DFT results

According to r²SCAN+rVV10, TeS2O8 (C2/m) has an electron mass 14° off the ab-plane normal of 0.70 m_e, an effective mass m_n* for electrons 14° away from the a axis of 0.92 m_e and an electron effective mass m_e* along the b direction of 2.6 m_e. At the r²SCAN+U level, monoclinic CrMoO₄ (C2/c) shows a magnetic moment of 0.67 μB per atom. According to r²SCAN+U, orthorhombic Sr₃Co₂O₅Cl₂ (Imm2) has a V_zz(Co) of 14.6 ×10²¹ V/m², a quadrupole asymmetry parameter for cobalt of 0.30, a Co quadrupolar coupling constant C_Q (absolute value) of 149 MHz, a highest Co NQR frequency of 31.6 MHz, a V_zz(Cl) of -1.70 ×10²¹ V/m² and a quadrupole asymmetry parameter for chlorine of 0.09. According to r²SCAN, KCdAu3(CN)6 (P312) has a shear modulus μ of 8.6 GPa, a Young's modulus E of 23.3 GPa, a Poisson's ratio of 0.36, a ρ_calc of 4.46 g cm⁻³, an incompressibility K of 14.7 GPa and a universal anisotropy of 11. According to r²SCAN+rVV10 shifted to the HSE06 gap, trigonal Cs₃BrCl₂ (P3̄m1) has a n_⊥c (λ = 589 nm) of 1.61 and a c-axis refractive index at 589 nm of 1.62. At the r²SCAN level, Ca3Ni2Al2 (Pbcm) shows a Drude plasma frequency of 1.92 eV, a root-mean-square Fermi velocity of 2.25 ×10⁵ m/s, an interconnect figure of merit ρλ of 33.9 ×10⁻¹⁶ Ω m², a ħω_p,min of 1.23 eV, a largest principal plasma frequency of 2.40 eV and a figure of merit ρλ along the optimal transport axis of 24.5 ×10⁻¹⁶ Ω m². According to r²SCAN, tetragonal LaNb₂Ga₄ (I4/mmm) (remark: metallic, and in good metals electrons carry most of the heat) has a Pugh's ratio B/G of 2.09, a longitudinal speed of sound of 5.01 km s⁻¹, a sound velocity v_T (shear mode) of 2.71 km s⁻¹, a v_m of 3.02 km s⁻¹, a θ_Debye of 338 K and a minimum lattice thermal conductivity κ_min of 0.82 W m-1 K-1. At the r²SCAN level, trigonal HfZr₃In₂C₂ (P3m1) shows a distance between the nearest hafnium and carbon atoms of 2.27 Å, a distance between the nearest zirconium and carbon atoms of 2.30 Å, a distance between the nearest hafnium and indium atoms of 3.15 Å and a distance between the nearest zirconium and indium atoms of 3.17 Å. According to r²SCAN, Sc3Mn2RhGe3 (Amm2) has a N(E_F) of 0.40 per eV per atom. According to r²SCAN, the 193Ir Mössbauer spectrum of RhIrIn2 (Fm-3m) has an iridium isomer shift referenced to metallic iridium of -1.45 mm/s and an Ir Mössbauer ΔE_Q of 0.00 mm/s. According to r²SCAN, orthorhombic SrNi₅Si₂ (Immm) has a 3d orbital population per Ni atom (occupied states) of 8.9, a Ni 3d-band center vs. E_F (occupied states) of -2.06 eV, a 3p orbital population per Si atom (occupied states) of 3.2 and a Si 3p-band center vs. E_F (occupied states) of -4.05 eV. At the r²SCAN+rVV10 level, tetragonal Tl₂AgPdCl₆ (I4/m) shows a V_zz(Tl) of -1.38 ×10²¹ V/m², a quadrupole asymmetry parameter for thallium of 0.00, a V_zz(Ag) of 0.42 ×10²¹ V/m² and a quadrupole asymmetry parameter for silver of 0.00. At the r²SCAN level, Sc3Ru3Sn2Si (P-62m) shows a mean Bader atomic volume of scandium of 10.7 Å^3, a mean Bader atomic volume of ruthenium of 21.1 Å^3, a mean Bader atomic volume of tin of 25.3 Å^3 and a mean Bader atomic volume of silicon of 11.7 Å^3. At the r²SCAN shifted to the HSE06 gap level, Mg2HfTiN4 (P2/m) shows a refractive index n for 589 nm light polarised normal to (001) of 2.84, a RI at 589 nm (along a) of 3.29 and a refractive index at 589 nm for light polarized along b of 3.29. At the r²SCAN level, tetragonal SrGa₂Al₂ (I4/mmm) shows a shortest Ga–Ga distance of 2.55 Å, a distance between the nearest gallium and aluminum atoms of 2.63 Å and a distance between the nearest strontium and gallium atoms of 3.34 Å. At the r²SCAN+U level, Sr3Fe2O5Cl2 (I4/mmm) shows an energy separation to the next valence band of the same spin of 0.00 eV.